{"formula": "dissociation of adsorbed N2 into 2 adsorbed N atoms on Rh(111) at an O precoverage of 9.9 nm⁻²", "case": "lateral cell area: 1.01 nm²", "xc": "harmonic transition-state theory on RPBE//rev-vdW-DF2", "remark": "the barrier may be too high, as the path starts above the reactants' lowest state; the layer rearranges into a higher form than its reference, and a lower one may exist; the search may have missed a lower arrangement of the layer", "log₁₀ of the forward rate constant k_f (s⁻¹) at 200 °C": -38.2, "log₁₀ of the forward rate constant k_f (s⁻¹) at 300 °C": -30.0, "log₁₀ of the forward rate constant k_f (s⁻¹) at 400 °C": -24.2, "common logarithm of the reaction probability per surface collision from the gas phase at 300 °C, layer blocking not included": -43.8}
{"formula": "SiH2F* dissociation to SiH2* + F* at the (111) surface of molybdenum", "xc": "harmonic transition-state theory on RPBE//rev-vdW-DF2", "log₁₀ of the forward rate constant k_f (s⁻¹) at 200 °C": 9.7, "log₁₀ of the forward rate constant k_f (s⁻¹) at 300 °C": 10.3, "log₁₀ of the forward rate constant k_f (s⁻¹) at 400 °C": 10.7, "base-10 logarithm of the per-site reverse rate constant in s⁻¹ at 300 °C and unit coverages": 6.8}
{"formula": "*SiH4 + *Cl → *SiH3 + *HCl on Cu(111)", "xc": "harmonic transition-state theory on rev-vdW-DF2", "remark": "this method missed its lab check on barriers", "200 °C forward rate constant per site at unit coverages, log10(k/s⁻¹)": 4.6, "300 °C forward rate constant per site at unit coverages, log10(k/s⁻¹)": 6.0, "400 °C forward rate constant per site at unit coverages, log10(k/s⁻¹)": 7.1, "base-10 logarithm of the per-site reverse rate constant in s⁻¹ at 300 °C and unit coverages": 9.5}
{"formula": "Ru(C2H5)(CO)* → Ru(CO)* + C2H5* on Ru(10-11)", "xc": "harmonic transition-state theory on r2SCAN+rVV10//rev-vdW-DF2", "remark": "the same calculation in rev-vdW-DF2 missed its lab check on barriers", "log₁₀ of the forward rate constant k_f (s⁻¹) at 200 °C": 10.6, "log₁₀ of the forward rate constant k_f (s⁻¹) at 300 °C": 11.0, "log₁₀ of the forward rate constant k_f (s⁻¹) at 400 °C": 11.2, "base-10 logarithm of the per-site reverse rate constant in s⁻¹ at 300 °C and unit coverages": 9.2}
{"formula": "dissociation of adsorbed SiHN(CH3)2 into SiN(CH3)2* and H* on Si-terminated CoSi2(111)", "xc": "harmonic transition-state theory on r2SCAN+rVV10//rev-vdW-DF2", "remark": "the same calculation in rev-vdW-DF2 missed its lab check on barriers", "log₁₀ of the forward rate constant k_f (s⁻¹) at 200 °C": 5.4, "log₁₀ of the forward rate constant k_f (s⁻¹) at 300 °C": 6.8, "log₁₀ of the forward rate constant k_f (s⁻¹) at 400 °C": 7.8, "base-10 logarithm of the per-site reverse rate constant in s⁻¹ at 300 °C and unit coverages": 3.6}
{"formula": "BF3* dissociation to BF2* + F* at the (111) surface of iridium", "xc": "harmonic transition-state theory on rev-vdW-DF2", "remark": "this method missed its lab check on barriers", "log₁₀ of the forward rate constant k_f (s⁻¹) at 200 °C": 3.0, "log₁₀ of the forward rate constant k_f (s⁻¹) at 300 °C": 4.4, "log₁₀ of the forward rate constant k_f (s⁻¹) at 400 °C": 5.4, "base-10 logarithm of the per-site reverse rate constant in s⁻¹ at 300 °C and unit coverages": 12.1, "log10 of the fraction of gas-phase collisions with the surface that lead to reaction at 300 °C": -8.6}
{"formula": "reaction Al(CH3)3* → Al(CH3)2* + CH3* on Al/Ni-terminated NiAl(110) precovered with 3.2 CH2CHCH2 per nm²", "case": "lateral cell area: 0.94 nm²", "xc": "harmonic transition-state theory on r2SCAN+rVV10//rev-vdW-DF2", "remark": "the same calculation in rev-vdW-DF2 missed its lab check on clean surfaces' barriers; the saddle has no imaginary mode on a rigid slab; may be too fast, as any rise to the separated fragments isn't counted", "log₁₀ of the forward rate constant k_f (s⁻¹) at 200 °C": 8.5, "log₁₀ of the forward rate constant k_f (s⁻¹) at 300 °C": 8.9, "log₁₀ of the forward rate constant k_f (s⁻¹) at 400 °C": 9.3, "common logarithm of the reaction probability per surface collision from the gas phase at 300 °C, layer blocking not included": -2.8}
{"formula": "CHOH* dissociation to HCO* + H* at the (111) surface of nickel", "xc": "harmonic transition-state theory on rev-vdW-DF2", "remark": "this method missed its lab check on barriers", "log₁₀ of the forward rate constant k_f (s⁻¹) at 200 °C": 7.2, "log₁₀ of the forward rate constant k_f (s⁻¹) at 300 °C": 8.3, "log₁₀ of the forward rate constant k_f (s⁻¹) at 400 °C": 9.1, "base-10 logarithm of the per-site reverse rate constant in s⁻¹ at 300 °C and unit coverages": 3.6}
{"formula": "the reaction Al(CH3)BrCl* → Al(CH3)Br* + Cl* on Al-terminated Al3Ti(110)", "xc": "harmonic transition-state theory on optB88-vdW//rev-vdW-DF2", "remark": "the same calculation in rev-vdW-DF2 missed its lab check on barriers", "log₁₀ of the forward rate constant k_f (s⁻¹) at 200 °C": 10.4, "log₁₀ of the forward rate constant k_f (s⁻¹) at 300 °C": 10.8, "log₁₀ of the forward rate constant k_f (s⁻¹) at 400 °C": 11.1, "base-10 logarithm of the per-site reverse rate constant in s⁻¹ at 300 °C and unit coverages": 12.4, "log10 of the fraction of gas-phase collisions with the surface that lead to reaction at 300 °C": 0.0}
{"formula": "splitting of surface-bound CH2N into surface-bound HCN and one hydrogen adatom on the (001) face of beta-Mo2N terminated by molybdenum and nitrogen", "xc": "harmonic transition-state theory on rev-vdW-DF2", "remark": "this method missed its lab check on barriers", "log₁₀ of the forward rate constant k_f (s⁻¹) at 200 °C": 9.8, "log₁₀ of the forward rate constant k_f (s⁻¹) at 300 °C": 10.4, "log₁₀ of the forward rate constant k_f (s⁻¹) at 400 °C": 10.8, "base-10 logarithm of the per-site reverse rate constant in s⁻¹ at 300 °C and unit coverages": 8.4}
{"formula": "the reaction TaBr5* + AlH2* → TaBr4* + AlH2Br* on Al-terminated Al3Ta(110)", "xc": "harmonic transition-state theory on RPBE//rev-vdW-DF2", "remark": "only an estimate, as no saddle converged", "200 °C forward rate constant per site at unit coverages, log10(k/s⁻¹)": 11.7, "300 °C forward rate constant per site at unit coverages, log10(k/s⁻¹)": 11.9, "400 °C forward rate constant per site at unit coverages, log10(k/s⁻¹)": 11.9, "base-10 logarithm of the per-site reverse rate constant in s⁻¹ at 300 °C and unit coverages": -2.2}
{"formula": "dissociation of adsorbed CH3CCH into CH3CC* and H* on Si-terminated TaSi2(10-12)", "xc": "harmonic transition-state theory on r2SCAN+rVV10//rev-vdW-DF2", "remark": "the same calculation in rev-vdW-DF2 missed its lab check on barriers; the surface itself rearranges", "log₁₀ of the forward rate constant k_f (s⁻¹) at 200 °C": 3.9, "log₁₀ of the forward rate constant k_f (s⁻¹) at 300 °C": 5.6, "log₁₀ of the forward rate constant k_f (s⁻¹) at 400 °C": 6.8, "base-10 logarithm of the per-site reverse rate constant in s⁻¹ at 300 °C and unit coverages": 3.8, "log10 of the fraction of gas-phase collisions with the surface that lead to reaction at 300 °C": 0.0}
{"formula": "the reaction Si3H8* → SiH3SiH2SiH2* + H* on Si-terminated tetragonal MoSi2(112)", "xc": "harmonic transition-state theory on RPBE//rev-vdW-DF2", "remark": "the reactant is unbound in this method, so this means little", "log₁₀ of the forward rate constant k_f (s⁻¹) at 200 °C": 7.5, "log₁₀ of the forward rate constant k_f (s⁻¹) at 300 °C": 8.2, "log₁₀ of the forward rate constant k_f (s⁻¹) at 400 °C": 8.7}
{"formula": "the reaction Hf(NH2)I4* → Hf(NH)I4* + H* on Hf/N-terminated HfN(100)", "xc": "harmonic transition-state theory on optB88-vdW//rev-vdW-DF2", "remark": "the same calculation in rev-vdW-DF2 missed its lab check on barriers; the program warned about an electronic state", "log₁₀ of the forward rate constant k_f (s⁻¹) at 200 °C": -0.2, "log₁₀ of the forward rate constant k_f (s⁻¹) at 300 °C": 2.1, "log₁₀ of the forward rate constant k_f (s⁻¹) at 400 °C": 3.7, "base-10 logarithm of the per-site reverse rate constant in s⁻¹ at 300 °C and unit coverages": -3.1}
{"formula": "reaction W(N(CH3)2)2* → W(CH3NCH2)(N(CH3)2)* + H* on W(110)", "xc": "harmonic transition-state theory on rev-vdW-DF2", "remark": "this method missed its lab check on barriers", "log₁₀ of the forward rate constant k_f (s⁻¹) at 200 °C": 4.4, "log₁₀ of the forward rate constant k_f (s⁻¹) at 300 °C": 5.9, "log₁₀ of the forward rate constant k_f (s⁻¹) at 400 °C": 7.0, "base-10 logarithm of the per-site reverse rate constant in s⁻¹ at 300 °C and unit coverages": -1.3}
{"formula": "scission of surface-bound CH3OH into surface-bound CH3 and OH on the Al/Ir termination of IrAl(110)", "xc": "harmonic transition-state theory on RPBE//rev-vdW-DF2", "log₁₀ of the forward rate constant k_f (s⁻¹) at 200 °C": -3.5, "log₁₀ of the forward rate constant k_f (s⁻¹) at 300 °C": -0.4, "log₁₀ of the forward rate constant k_f (s⁻¹) at 400 °C": 1.7, "base-10 logarithm of the per-site reverse rate constant in s⁻¹ at 300 °C and unit coverages": -4.1, "log10 of the fraction of gas-phase collisions with the surface that lead to reaction at 300 °C": -14.9}
{"formula": "surface reaction RhF5* + AlH3F* ⟶ RhHF5* + AlH2F* on the Al/Rh-terminated RhAl(110) slab", "xc": "harmonic transition-state theory on optB88-vdW//rev-vdW-DF2", "remark": "the same calculation in rev-vdW-DF2 missed its lab check on barriers; only an estimate, as no saddle converged; further bonds break past the saddle", "200 °C forward rate constant per site at unit coverages, log10(k/s⁻¹)": -3.7, "300 °C forward rate constant per site at unit coverages, log10(k/s⁻¹)": -0.8, "400 °C forward rate constant per site at unit coverages, log10(k/s⁻¹)": 1.3}
{"formula": "Langmuir–Hinshelwood step SiN(CH3)2* + H* → HN(CH3)2* + Si* on Si-terminated Mo5Si3(110)", "xc": "harmonic transition-state theory on rev-vdW-DF2", "remark": "this method missed its lab check on barriers; the saddle is only one stage's, and another may be higher; DFT didn't follow the whole path", "200 °C forward rate constant per site at unit coverages, log10(k/s⁻¹)": -8.1, "300 °C forward rate constant per site at unit coverages, log10(k/s⁻¹)": -4.5, "400 °C forward rate constant per site at unit coverages, log10(k/s⁻¹)": -1.9, "base-10 logarithm of the per-site reverse rate constant in s⁻¹ at 300 °C and unit coverages": 4.5}
{"formula": "reaction Ru(tmm)(CO)* → Ru(tmm)* + CO* on Al-terminated RuAl(100)", "case": "tmm: trimethylenemethane", "xc": "harmonic transition-state theory on RPBE//rev-vdW-DF2", "log₁₀ of the forward rate constant k_f (s⁻¹) at 200 °C": -4.4, "log₁₀ of the forward rate constant k_f (s⁻¹) at 300 °C": -1.4, "log₁₀ of the forward rate constant k_f (s⁻¹) at 400 °C": 0.7, "base-10 logarithm of the per-site reverse rate constant in s⁻¹ at 300 °C and unit coverages": 7.9}